Computed values

amorphous SiO2 with 2.1 OSiMe3 and 2.1 OH per nm², etch step (*O)3Si(OSi(CH3)3) + HF(g) + H2O(g) → (*O)2SiF(OSi(CH3)3) + *OH + H2O(g) (HF breaking the Si-O back bond, with H2O as the proton's relay), at the Si that starts bonded to O at 1.59, O at 1.61, O at 1.65 and O at 1.65 Å, whose 1.61 Å bond breaks, 1.45 nm² cell / HSE06-D3(BJ)//r2SCAN+rVV10 with a CCSD(T) cluster correction (remark: not checked against measurements; a better way to the gas may need less; one patch of a glass that a learned potential made; one site of one small amorphous model) / desorption energy of the gas-phase product: 0.40 eV